Calculated properties

crystal & space group & system & theory & remark & result \\
\hline
Nb grown pseudomorphically on Al(100) & - & 1 monolayer & r2SCAN+rVV10 & - & WF 5.16 eV; shortest bond from the contact layer to a substrate Al atom 2.79 angstrom; unsigned Hirshfeld spin moment per atom in the outermost layer 0.00 Bohr magnetons; first moment of the top layer's d-projected DOS relative to E$_{F}$ 0.71 eV \\
osmium & #194 & isolated [0001] nanowire with a diameter of 1.24 nm, made, 37 atoms per repeat & RPBE on rescaled r2SCAN geometries & this method missed its lab check on elements' work functions & work function Φ 4.84 eV \\
adlayer of MoCp on Mo(321) & - & 1.67 nm² cell & rev-vdW-DF2 & at best metastable in rev-vdW-DF2; a forced packing, past saturation & work function at a coverage of 5.4 per nm² 3.34 eV; mean net charge per adsorbate from Bader analysis, coverage 5.4 per nm² -0.24 e \\
one Cd atom on free-standing pristine monolayer 1H-TaS2 & - & where it lands, in a periodic sheet of 48 atoms & rev-vdW-DF2 & - & work function Φ from the vacuum level on the atom's side 5.53 eV \\
N-covered Ru(0001) at a coverage of 15.9 N atoms/nm², starting from the clean surface & - & 0.76 nm² cell & RPBE//r2SCAN+rVV10 & a rebuilt layer, which a real surface needn't reach; r2SCAN+rVV10 missed its lab check on level shifts & Φ 5.35 eV; ΔWF vs. unmodified surface 0.56 eV \\
originally adsorbate-free NiSi(010) (space group setting Pnma, shortest cell edge b) after an uptake of 14.2 F atoms/nm² & - & 1.13 nm² cell & rev-vdW-DF2//r2SCAN+rVV10 & a rebuilt layer, which a real surface needn't reach; the starting surface has a lower form & Φ 6.39 eV; ΔWF vs. unmodified surface 1.52 eV \\
AlCl/RhAl(110), Al/Rh-terminated surface & - & 1.01 nm² cell & rev-vdW-DF2 & the surface itself rearranges & work function at a coverage of 9.9 per nm² 4.79 eV; mean net charge per adsorbate from Bader analysis, coverage 9.9 per nm² 0.86 e; work function at a coverage of 10.9 per nm² 4.71 eV; mean net charge per adsorbate from Bader analysis, coverage 10.9 per nm² 0.85 e \\
Cu & Fm-3m & free-standing 2.28 nm thick (110) film, 18 atomic layers & RPBE on rescaled r2SCAN geometries & this method missed its lab check on elements' work functions & work function Φ 4.22 eV \\
cobalt aluminide & #221 & isolated [111] nanowire with a diameter of 0.42 nm, made, 6 atoms per repeat, as Al3Co3 & DFT-PBEsol & this method missed its lab check on elements' work functions & work function Φ 4.27 eV \\
atomic oxygen adsorbed as a layer on Ir(111) & - & 1.03 nm² cell & rev-vdW-DF2 & the surface itself rearranges & work function at a coverage of 15.5 per nm² 6.68 eV; mean net charge per adsorbate from Bader analysis, coverage 15.5 per nm² -0.71 e \\
scandium trialuminide & #221 & unsupported 0.43-nm-thick nanosheet with (110) faces, made, 3 atomic layers, both faces Al-terminated & RPBE on rescaled r2SCAN geometries & this method missed its lab check on elements' work functions & work function Φ 4.17 eV \\
Si-terminated ZrSi$_{2}$(021) surface with an adsorbed CH$_{3}$O layer (lattice constants c < a < b) & - & 0.92 nm² cell & rev-vdW-DF2 & the surface itself rearranges; lies above a mixture of thinner and denser layers in rev-vdW-DF2 & work function at a coverage of 4.4 per nm² 3.50 eV; mean net charge per adsorbate from Bader analysis, coverage 4.4 per nm² -0.84 e \\
Rh grown pseudomorphically on Ir(110) & - & 2 monolayers & r2SCAN+rVV10 & - & WF 4.56 eV; shortest bond from the contact layer to a substrate Ir atom 2.72 angstrom; q$_{Bader}$ per atom (first layer) 0.05 e; unsigned Hirshfeld spin moment per atom in the outermost layer 0.75 Bohr magnetons; first moment of the top layer's d-projected DOS relative to E$_{F}$ -1.83 eV \\
adlayer of acac on Ru/Si-terminated CsCl-type RuSi(110) & - & 0.97 nm² cell, acac: acetylacetonate & rev-vdW-DF2 & - & work function at a coverage of 1.0 per nm² 4.09 eV; mean net charge per adsorbate from Bader analysis, coverage 1.0 per nm² -0.98 e; work function at a coverage of 2.1 per nm² 4.20 eV; mean net charge per adsorbate from Bader analysis, coverage 2.1 per nm² -1.58 e; work function at a coverage of 3.1 per nm² 2.81 eV; mean net charge per adsorbate from Bader analysis, coverage 3.1 per nm² -1.05 e \\
rearranged form of bare C54-TiSi2(001), after adsorbing 0.6 H per nm² & - & 1.57 nm² cell & r2SCAN+rVV10 & - & Φ 4.44 eV; ΔWF vs. unmodified surface -0.06 eV \\
gold & #225 & unsupported 0.71-nm-thick nanosheet with (111) faces, made, 3 atomic layers & RPBE on rescaled r2SCAN geometries & this method missed its lab check on elements' work functions & work function Φ 5.09 eV \\
adlayer of TiCp on Al-terminated γ-TiAl(110) & - & 1.37 nm² cell & rev-vdW-DF2 & - & work function at a coverage of 3.7 per nm² 3.80 eV; mean net charge per adsorbate from Bader analysis, coverage 3.7 per nm² 0.33 e; work function at a coverage of 4.4 per nm² 3.91 eV; mean net charge per adsorbate from Bader analysis, coverage 4.4 per nm² 0.30 e \\
layer of adsorbed N(CH$_{3}$)$_{2}$ on silicon-terminated TaSi$_{2}$ (10-12) & - & 1.53 nm² cell & rev-vdW-DF2 & the surface itself rearranges & work function at a coverage of 4.6 per nm² 3.34 eV; mean net charge per adsorbate from Bader analysis, coverage 4.6 per nm² -0.76 e; work function at a coverage of 5.2 per nm² 3.21 eV; mean net charge per adsorbate from Bader analysis, coverage 5.2 per nm² -0.76 e; work function at a coverage of 5.9 per nm² 3.02 eV; mean net charge per adsorbate from Bader analysis, coverage 5.9 per nm² -0.77 e \\
niobium arsenide & #109 & unsupported 0.59-nm-thick nanosheet with (001) faces, made, 4 atomic layers, unlike faces with the top one Nb-terminated, with 8.3 F atoms/nm² adsorbed in an ordered layer on the top face & RPBE on rescaled r2SCAN geometries & this method missed its lab check on elements' work functions & WF (avg. of top and bottom faces) 5.21 eV \\
ruthenium aluminide & #221 & unsupported 1.48-nm-thick nanosheet with (110) faces, made, 7 atomic layers & PBEsol on rescaled r2SCAN geometries & this method missed its lab check on elements' work functions & work function Φ 4.81 eV \\
dimolybdenum nitride & #141 & isolated [001] nanowire with a diameter of 0.48 nm, made, 12 atoms per repeat, as Mo8N4 & PBEsol on rescaled r2SCAN geometries & this method missed its lab check on elements' work functions & work function Φ 3.58 eV \\
an adlayer of SiH on Si-terminated tetragonal WSi2(112) & - & 1.24 nm² cell & rev-vdW-DF2 & the surface itself rearranges & work function at a coverage of 2.4 per nm² 4.43 eV; mean net charge per adsorbate from Bader analysis, coverage 2.4 per nm² 0.05 e; work function at a coverage of 4.8 per nm² 4.46 eV; mean net charge per adsorbate from Bader analysis, coverage 4.8 per nm² 0.03 e; work function at a coverage of 10.5 per nm² 4.44 eV; mean net charge per adsorbate from Bader analysis, coverage 10.5 per nm² -0.01 e \\
layer of adsorbed CH$_{3}$C on aluminum-terminated Al$_{3}$Ta (110) & - & 1.4 nm² cell & rev-vdW-DF2 & - & work function at a coverage of 5.7 per nm² 3.82 eV \\
an adlayer of SiF on Co/Si-terminated CoSi(100) & - & 1.17 nm² cell & rev-vdW-DF2 & - & work function at a coverage of 11.9 per nm² 6.66 eV; mean net charge per adsorbate from Bader analysis, coverage 11.9 per nm² 0.15 e; work function at a coverage of 12.8 per nm² 6.70 eV; mean net charge per adsorbate from Bader analysis, coverage 12.8 per nm² 0.14 e; work function at a coverage of 15.4 per nm² 6.84 eV; mean net charge per adsorbate from Bader analysis, coverage 15.4 per nm² 0.12 e \\